Simulation summary

## (2×1)-reconstructed Ge(100) surface with each dimer atom capped by one H, C atom (in CH3; bonded to 3 H, and to Ge of the surface) of the adsorbed product of the step Ge-H* + AlMe2(OiPr) → Ge-Me* + AlHMe(OiPr), at a coverage of 0.78/nm²
PBEsol ΔSCF on r2SCAN+rVV10 geometries results
remark: the product may have lower forms
C 1s core-level binding energy (CLBE, from the surface's pre-adsorption vacuum level, aligned to one measured peak): 288.67 eV

## low-cristobalite SiO₂(101) with surface fluorine at an areal density of 4.9 nm⁻², C atom (in C2H6N; bonded to 3 H and N; one of 2 alike) of reacted ZrCp(NMe2)3 (split into C9H17FN2Zr (with F from the slab, with no bond to the surface) and C2H6N (on Si)), at a coverage of 0.61/nm²
HSE06 ΔSCF on r2SCAN+rVV10 geometries results
remark: its lab check passed, but had no case like this; other products may be lower
C 1s core-level binding energy (CLBE, from the surface's pre-adsorption vacuum level, aligned to one measured peak): 291.26 eV

## (111) surface of TiN with a full oxygen overlayer where the next nitrogen layer would lie and hydrogen on every third oxygen atom, C atom (in C2H5Zn; bonded to 2 H, C and Zn) of the adsorbed product of the step O-H* + ZnEt2 → O-ZnEt* + C2H6, at a coverage of 1.08/nm²
PBEsol ΔSCF on r2SCAN+rVV10 geometries results
remark: its lab check passed, but had no case like this; an idealized termination; the product may have lower forms; the hole is probably overscreened in this small cell
C 1s core-level binding energy (CLBE, Fermi-level reference, aligned to one measured peak): 284.67 eV

## pristine NiSi(010) in the Pnma setting with b as the smallest lattice parameter, C atom (bonded to H, 2 C and Zr; one of 5 alike) of intact adsorbed ZrCp(NMe2)3, at a coverage of 0.44/nm²
r2SCAN ΔSCF on r2SCAN+rVV10 geometries results
remark: its lab check passed, but had no case like this; the thin slab distorts; the surface is metastable, as it has a lower form; partly dissociated, with a bond stretched by over 18%; a charge-transfer final state, so the main line may lie higher
C 1s core-level binding energy (CLBE, Fermi-level reference, aligned to one measured peak): 284.85 eV

## monoclinic ZrO₂(1̄11) hydroxylated to 4.5 bridged OH groups/nm², C atom (bonded to 3 H and N; C-N 1.42 Å) of intact adsorbed Ta(NMe2)5, at a coverage of 0.75/nm²
PBEsol ΔSCF on r2SCAN+rVV10 geometries results
remark: its lab check passed, but had no case like this; at best metastable, as a reacted form is lower; a bond of the surface opens
C 1s core-level binding energy (CLBE, from the surface's pre-adsorption vacuum level, aligned to one measured peak): 289.72 eV

## non-crystalline HfO₂ carrying 6.7 OH per nm² of surface, C atom (in C2H5Zn; bonded to 3 H and C) of the adsorbed product of the step O-H* + ZnEt2 → O-ZnEt* + C2H6, at a coverage of 0.84/nm²
r2SCAN ΔSCF on r2SCAN+rVV10 geometries results
remark: its lab check passed, but had no case like this; one small patch, and a learned potential made the glass; the product may have lower forms
C 1s core-level binding energy (CLBE, from the surface's pre-adsorption vacuum level, aligned to one measured peak): 289.05 eV

## non-crystalline InGaZnO₄ carrying 6.9 OH per nm² of surface, C atom (in C8H19N2OW; bonded to 3 H and C; one of 6 alike) of the adsorbed product of the step O-W(NtBu)2(NMe2)* + H2O → O-W(NtBu)2(OH)* + HNMe2 (earlier: W(NtBu)2(NMe2)2 binds at O-H and loses NMe2 as HNMe2), at a coverage of 0.86/nm²
HSE06 ΔSCF on r2SCAN+rVV10 geometries results
remark: its lab check passed, but had no case like this; one small patch, and a learned potential made the glass; the surface is metastable, as it has a lower form; the product may have lower forms
C 1s core-level binding energy (CLBE, from the surface's pre-adsorption vacuum level, aligned to one measured peak): 289.61 eV

## bare C54-TiSi2(001), C atom (bonded to 3 H and N) of intact adsorbed MeNH2, coverage 0.64 per nm²
r2SCAN ΔSCF on r2SCAN+rVV10 geometries results
remark: its lab check passed, but had no case like this; the thin slab distorts; the surface is metastable, as it has a lower form
C 1s core-level binding energy (CLBE, Fermi-level reference, aligned to one measured peak): 286.71 eV

## (2×1)-reconstructed Si(100) surface with each dimer atom capped by one Cl, C atom (bonded to 2 H, and to Cl and Si of the surface) of intact adsorbed CH2, at a coverage of 0.85/nm²
HSE06 ΔSCF on r2SCAN+rVV10 geometries results
remark: at best metastable, as a reacted form is lower; less sure, as electrons probably drifted into a level that the hole pulls down
C 1s core-level binding energy (CLBE, from the surface's pre-adsorption vacuum level, aligned to one measured peak): 291.18 eV

## bare β-Si3N4(0001), C atom (in C2H6N; bonded to 3 H and N; 1.7 Å above the adsorbate-free surface's top heavy atom) of reacted Ti(NMe2)4 (split into C6H18N3Ti (on N and Si) and C2H6N (on Si)), coverage 0.67 per nm²
PBEsol ΔSCF on r2SCAN+rVV10 geometries results
remark: its lab check passed, but had no case like this; the surface is metastable, as it has a lower form; other products may be lower
C 1s core-level binding energy (CLBE, from the surface's pre-adsorption vacuum level, aligned to one measured peak): 290.39 eV

## Ru(0001) slab with an ordered (2×2) overlayer of O adatoms in threefold hcp positions (¼ monolayer), C atom (in a molecule with no bond to the surface; bonded to 3 H and Si; C-Si 1.87 Å) of intact adsorbed SiMe3(OEt), at a coverage of 0.99/nm²
PBEsol ΔSCF on r2SCAN+rVV10 geometries results
remark: its lab check passed, but had no case like this
C 1s core-level binding energy (CLBE, Fermi-level reference, aligned to one measured peak): 283.73 eV

## bare AlN(10-10), C atom (in C4F3; bonded to F and 2 C) of reacted hexafluorobutadiene (split into 3 × F (on Al) and C4F3 (on Al and N)), coverage 1.08 per nm²
PBEsol ΔSCF on r2SCAN+rVV10 geometries results
remark: its lab check passed, but had no case like this; other products may be lower
C 1s core-level binding energy (CLBE, from the surface's pre-adsorption vacuum level, aligned to one measured peak): 291.28 eV